1. atomic Cl adsorbed on Ru/Si-terminated CsCl-type RuSi(110): rev-vdW-DF2 minimum adsorbate–surface Cl–Ru distance 2.58 angstrom
2. SiCl3* on Ru(0001): rev-vdW-DF2 minimum adsorbate–surface Cl–Ru distance 2.52 angstrom, minimum adsorbate–surface Si–Ru distance 2.30 angstrom, longest intra-adsorbate Cl-Si bond length 2.21 angstrom
3. Cl atom adsorbed on bare RuAl(110), adsorbate surface density 1.00 × 10¹⁸ m⁻²: r²SCAN+rVV10 shortest Cl-Ru bond length between adsorbate and surface 2.47 angstrom, shortest Cl-Al bond length between adsorbate and surface 2.42 angstrom